Simulation summary

CuCl (F-43m), on the lattice of CuBr; MACE-MPA-0 (machine-learned potential); Voigt–Reuss–Hill shear modulus: 11.12 GPa; Young's modulus E in the Hill approximation: 28.49 GPa; elastic stiffness constant C11: 34.14 GPa; elastic stiffness constant C12: 15.55 GPa; elastic stiffness constant C44: 12.53 GPa; Poisson's ratio (Hill): 0.282 [measured: unstrained CuCl (F-43m): shear modulus = 8.9 GPa, Young's modulus = 24.8 GPa; unstrained CuCl (cubic ZnS structure, F-43m): C44 = 15.7 GPa; unstrained CuCl (cubic, F-43m): C11 = 45.4 GPa (single crystal, 298 K); unstrained CuCl (sphalerite, F-43m): C12 = 36.3 GPa; unstrained CuCl (zincblende, F-43m): Poisson's ratio = 0.396 (Hill average from single-crystal stiffnesses, ultrasonic pulse)]
TaZrCl₆ (Fm3̄m); SevenNet-0 (machine-learned potential); Voigt–Reuss–Hill shear modulus: 19.71 GPa; Young's modulus E in the Hill approximation: 49.61 GPa; elastic stiffness constant C11: 97.11 GPa; elastic stiffness constant C12: 2.75 GPa; elastic stiffness constant C44: 9.97 GPa; Poisson's ratio (Hill): 0.258
ordered NaTa₀.₅Nb₀.₅O₃ (P4/mmm); SevenNet-0 (machine-learned potential); Voigt–Reuss–Hill shear modulus: 97.06 GPa; Young's modulus E in the Hill approximation: 248.2 GPa; elastic stiffness constant C11: 404.5 GPa; elastic stiffness constant C12: 78.38 GPa; elastic stiffness constant C13: 77.76 GPa; elastic stiffness constant C33: 405.5 GPa
Al₂S₃ (R3̄c); PBE; Voigt–Reuss–Hill shear modulus: 53.59 GPa; Young's modulus E in the Hill approximation: 135.6 GPa; elastic stiffness constant C11: 174.2 GPa; elastic stiffness constant C12: 65.74 GPa; elastic stiffness constant C13: 51.64 GPa
stannite ZnAg₂GeS₄; SevenNet-0 (machine-learned potential); Voigt–Reuss–Hill shear modulus: 15.87 GPa; Young's modulus E in the Hill approximation: 43.26 GPa; elastic stiffness constant C11: 63.66 GPa; elastic stiffness constant C12: 45.38 GPa; elastic stiffness constant C13: 46.21 GPa; elastic stiffness constant C33: 73.08 GPa
InGaAlN3 (P3m1); PET-OMat-S (machine-learned potential); Voigt–Reuss–Hill shear modulus: 121.0 GPa; Young's modulus E in the Hill approximation: 300.4 GPa; elastic stiffness constant C11: 395.7 GPa; elastic stiffness constant C12: 120.2 GPa; elastic stiffness constant C13: 65.65 GPa; elastic stiffness constant C33: 443.1 GPa
ordered Mg₀.₂₅Hg₀.₂₅Zn₀.₅O (Pm); MACE-MPA-0 (machine-learned potential); Voigt–Reuss–Hill shear modulus: 29.67 GPa; Young's modulus E in the Hill approximation: 81.11 GPa; Poisson's ratio (Hill): 0.367; aggregate compressional wave velocity V_P: 4.715 km s⁻¹; transverse sound velocity v_t of the polycrystalline aggregate: 2.160 km s⁻¹; Debye temperature from elastic constants: 302.9 K
ordered InSe₀.₂₅S₀.₇₅ (P6̄m2); MACE-MPA-0+D3(BJ) (machine-learned potential); Voigt–Reuss–Hill shear modulus: 21.74 GPa; Young's modulus E in the Hill approximation: 54.57 GPa; highest Γ-point phonon frequency of the simulation cell: 301.2 cm⁻¹; total energy with respect to the P3m1-ordered phase: 0.024 meV atom⁻¹; Poisson's ratio (Hill): 0.255
Hf₂SnBaO₆ (Pmm2); r²SCAN (remark: doubtful: the cell is unstable against strain in DFT); Voigt–Reuss–Hill shear modulus: 76.10 GPa; Young's modulus E in the Hill approximation: 196.4 GPa; Poisson's ratio (Hill): 0.291; aggregate compressional wave velocity V_P: 5.594 km s⁻¹; transverse sound velocity v_t of the polycrystalline aggregate: 3.039 km s⁻¹; Debye temperature from elastic constants: 416.0 K
CoCl2 (P-3m1), on the lattice of CoBr2; rev-vdW-DF2; Voigt–Reuss–Hill shear modulus: 5.62 GPa; Young's modulus E in the Hill approximation: 13.21 GPa; elastic stiffness constant C11: 43.75 GPa; elastic stiffness constant C12: 16.80 GPa; elastic stiffness constant C13: -2.18 GPa; elastic stiffness constant C33: 1.24 GPa
Ag₃PO₃ (R3c); MACE-MPA-0 (machine-learned potential); Voigt–Reuss–Hill shear modulus: 14.81 GPa; Young's modulus E in the Hill approximation: 41.59 GPa; elastic stiffness constant C11: 91.86 GPa; elastic stiffness constant C12: 54.94 GPa; elastic stiffness constant C13: 55.67 GPa; elastic stiffness constant C33: 151.2 GPa
ordered MgSi₀.₇₅Ge₀.₂₅N₂ (P1); SevenNet-0+D3(BJ) (machine-learned potential); Voigt–Reuss–Hill shear modulus: 88.67 GPa; Young's modulus E in the Hill approximation: 227.5 GPa; Poisson's ratio (Hill): 0.283; aggregate compressional wave velocity V_P: 9.150 km s⁻¹; transverse sound velocity v_t of the polycrystalline aggregate: 5.036 km s⁻¹; Debye temperature from elastic constants: 754.4 K
TaTiCSi (R3m); SevenNet-l3i5 (machine-learned potential); Voigt–Reuss–Hill shear modulus: 68.70 GPa; Young's modulus E in the Hill approximation: 180.7 GPa; elastic stiffness constant C11: 241.0 GPa; elastic stiffness constant C12: 92.92 GPa; elastic stiffness constant C13: 135.6 GPa; elastic stiffness constant C33: 269.5 GPa
TiSSe (P3m1), constrained to the HfSSe lattice; rev-vdW-DF2; Voigt–Reuss–Hill shear modulus: 16.57 GPa; Young's modulus E in the Hill approximation: 36.69 GPa; elastic stiffness constant C11: 79.21 GPa; elastic stiffness constant C12: 9.99 GPa; elastic stiffness constant C13: -0.50 GPa
RuCoAl2 (Fm-3m); MACE-MPA-0 (machine-learned potential); Voigt–Reuss–Hill shear modulus: 124.3 GPa; Young's modulus E in the Hill approximation: 309.5 GPa; elastic stiffness constant C11: 350.9 GPa; elastic stiffness constant C12: 128.3 GPa; elastic stiffness constant C44: 133.8 GPa; Poisson's ratio (Hill): 0.245
Li3As (P6/mmm); PET-OMAD-S+D3(BJ) (machine-learned potential); Voigt–Reuss–Hill shear modulus: 13.30 GPa; Young's modulus E in the Hill approximation: 34.49 GPa; elastic stiffness constant C11: 78.36 GPa; elastic stiffness constant C12: 12.33 GPa; elastic stiffness constant C13: -3.56 GPa; elastic stiffness constant C33: 87.20 GPa
ordered InSb₀.₈As₀.₂ (R3m); SevenNet-l3i5 (machine-learned potential); Voigt–Reuss–Hill shear modulus: 13.10 GPa; Young's modulus E in the Hill approximation: 35.35 GPa; elastic stiffness constant C11: 58.03 GPa; elastic stiffness constant C12: 30.81 GPa; elastic stiffness constant C13: 28.12 GPa; elastic stiffness constant C33: 61.43 GPa
Sn₂PbCaO₆ (P4/mmm); MACE-MPA-0 (machine-learned potential); Voigt–Reuss–Hill shear modulus: 80.96 GPa; Young's modulus E in the Hill approximation: 205.6 GPa; elastic stiffness constant C11: 274.9 GPa; elastic stiffness constant C12: 86.95 GPa; elastic stiffness constant C13: 84.75 GPa; elastic stiffness constant C33: 275.5 GPa
ordered Sc₀.₅In₀.₅N (Cm); PET-OMat-S (machine-learned potential); Voigt–Reuss–Hill shear modulus: 101.1 GPa; Young's modulus E in the Hill approximation: 254.8 GPa; Poisson's ratio (Hill): 0.260; aggregate compressional wave velocity V_P: 7.010 km s⁻¹; transverse sound velocity v_t of the polycrystalline aggregate: 3.992 km s⁻¹; Debye temperature from elastic constants: 572.5 K
Na2MgF4 (I4/mmm); PET-MAD-S 1.6 (machine-learned potential); Voigt–Reuss–Hill shear modulus: 34.86 GPa; Young's modulus E in the Hill approximation: 88.01 GPa; elastic stiffness constant C11: 132.6 GPa; elastic stiffness constant C12: 22.73 GPa; elastic stiffness constant C13: 32.21 GPa; elastic stiffness constant C33: 116.0 GPa
double perovskite Ba₂MgTeO₆; PBE; Voigt–Reuss–Hill shear modulus: 70.50 GPa; Young's modulus E in the Hill approximation: 174.9 GPa; elastic stiffness constant C11: 177.8 GPa; elastic stiffness constant C12: 79.81 GPa; elastic stiffness constant C44: 89.99 GPa
CuCo₂Fe (P4/mmm); PET-OMat-S (machine-learned potential); Voigt–Reuss–Hill shear modulus: 76.68 GPa; Young's modulus E in the Hill approximation: 200.6 GPa; elastic stiffness constant C11: 240.9 GPa; elastic stiffness constant C12: 132.6 GPa; elastic stiffness constant C13: 153.3 GPa; elastic stiffness constant C33: 205.2 GPa
PbCoCr₂ (Fm3̄m); SevenNet-l3i5 (machine-learned potential); Voigt–Reuss–Hill shear modulus: 29.84 GPa; Young's modulus E in the Hill approximation: 82.82 GPa; elastic stiffness constant C11: 142.0 GPa; elastic stiffness constant C12: 113.7 GPa; elastic stiffness constant C44: 48.81 GPa; Poisson's ratio (Hill): 0.388
ordered NiGe₀.₁₂₅Si₀.₈₇₅ (R3); SevenNet-l3i5 (machine-learned potential); Voigt–Reuss–Hill shear modulus: 28.86 GPa; Young's modulus E in the Hill approximation: 82.04 GPa; elastic stiffness constant C11: 227.2 GPa; elastic stiffness constant C12: 152.6 GPa; elastic stiffness constant C13: 154.7 GPa; elastic stiffness constant C33: 190.0 GPa